compound & system & functional & remark & log10 of the zero-point-corrected forward rate per second (at 125 °C) & log10 of the zero-point-corrected forward rate per second (at 400 °C) & log10 of the zero-point-corrected reverse rate per second (at 125 °C) & log10 of the zero-point-corrected reverse rate per second (at 400 °C) \\
\hline
vacant O site near the interface of SiO2 on 4H-SiC (0001) and (000-1) & 0.9 Å into the amorphous SiO2 from interface 1, the Si face, (0001), of 4H-SiC against SiO2, total charge 0, reaction: Si-Si + H2O → Si-OH + H-Si & HISS + transition-state theory with a kT/h prefactor & one path at one site in one model; the bonds that change differ from those named; an end point may not be fully relaxed; more than one step, with one saddle converged; not checked against measurements & -11.3 & -1.2 & -18.1 & -5.2 \\